{"compound": "Tc2NiTlO8", "space_group": "C2/m", "method": "r2SCAN+U", "average volume of thallium atoms by Bader partitioning [Å3]": 29.3, "average volume of nickel atoms by Bader partitioning [Å3]": 8.6, "average volume of technetium atoms by Bader partitioning [Å3]": 11.7, "average volume of oxygen atoms by Bader partitioning [Å3]": 16.4}
{"compound": "La3Sb2S", "space_group": "Immm", "method": "r2SCAN+rVV10", "average volume of lanthanum atoms by Bader partitioning [Å3]": 24.0, "average volume of antimony atoms by Bader partitioning [Å3]": 42.8, "average volume of sulfur atoms by Bader partitioning [Å3]": 32.1}
{"compound": "MnMgP", "space_group": "Pnma", "method": "r2SCAN", "average volume of magnesium atoms by Bader partitioning [Å3]": 5.8, "average volume of manganese atoms by Bader partitioning [Å3]": 13.8, "average volume of phosphorus atoms by Bader partitioning [Å3]": 26.3}
{"compound": "Ga4Pt3PdBa2", "space_group": "P-4m2", "method": "r2SCAN", "average volume of barium atoms by Bader partitioning [Å3]": 24.1, "average volume of palladium atoms by Bader partitioning [Å3]": 21.0, "average volume of platinum atoms by Bader partitioning [Å3]": 26.4, "average volume of gallium atoms by Bader partitioning [Å3]": 15.5}
{"compound": "Au6CuPd5", "space_group": "Immm", "method": "r2SCAN", "average volume of palladium atoms by Bader partitioning [Å3]": 15.1, "average volume of copper atoms by Bader partitioning [Å3]": 11.3, "average volume of gold atoms by Bader partitioning [Å3]": 17.4}
{"compound": "InSmBa3S6", "space_group": "R-3c", "method": "r2SCAN+rVV10", "average volume of barium atoms by Bader partitioning [Å3]": 26.4, "average volume of samarium atoms by Bader partitioning [Å3]": 18.7, "average volume of indium atoms by Bader partitioning [Å3]": 14.6, "average volume of sulfur atoms by Bader partitioning [Å3]": 30.4}
{"compound": "Ti2NiPdCu2Ga2", "space_group": "P-4m2", "method": "r2SCAN", "average volume of titanium atoms by Bader partitioning [Å3]": 9.8, "average volume of nickel atoms by Bader partitioning [Å3]": 14.5, "average volume of palladium atoms by Bader partitioning [Å3]": 18.5, "average volume of copper atoms by Bader partitioning [Å3]": 13.5, "average volume of gallium atoms by Bader partitioning [Å3]": 14.0}
{"compound": "PdHo2BaO5", "space_group": "P4/mbm", "method": "r2SCAN", "average volume of barium atoms by Bader partitioning [Å3]": 21.8, "average volume of holmium atoms by Bader partitioning [Å3]": 12.4, "average volume of palladium atoms by Bader partitioning [Å3]": 15.7, "average volume of oxygen atoms by Bader partitioning [Å3]": 12.1}
{"compound": "ScTiCo2Sb2", "space_group": "Pmn21", "method": "r2SCAN", "average volume of scandium atoms by Bader partitioning [Å3]": 11.0, "average volume of titanium atoms by Bader partitioning [Å3]": 11.0, "average volume of cobalt atoms by Bader partitioning [Å3]": 16.1, "average volume of antimony atoms by Bader partitioning [Å3]": 26.0}
{"compound": "Ca2Ga2GeO7", "space_group": "P21", "method": "r2SCAN", "average volume of calcium atoms by Bader partitioning [Å3]": 12.6, "average volume of gallium atoms by Bader partitioning [Å3]": 8.8, "average volume of germanium atoms by Bader partitioning [Å3]": 8.0, "average volume of oxygen atoms by Bader partitioning [Å3]": 15.8}
{"compound": "SnAlY2C", "space_group": "P4/mmm", "method": "r2SCAN", "average volume of yttrium atoms by Bader partitioning [Å3]": 15.8, "average volume of aluminum atoms by Bader partitioning [Å3]": 12.4, "average volume of tin atoms by Bader partitioning [Å3]": 37.1, "average volume of carbon atoms by Bader partitioning [Å3]": 20.5}
{"compound": "Nb3Ga2C", "space_group": "P4132", "method": "r2SCAN", "average volume of niobium atoms by Bader partitioning [Å3]": 14.5, "average volume of gallium atoms by Bader partitioning [Å3]": 16.6, "average volume of carbon atoms by Bader partitioning [Å3]": 11.2}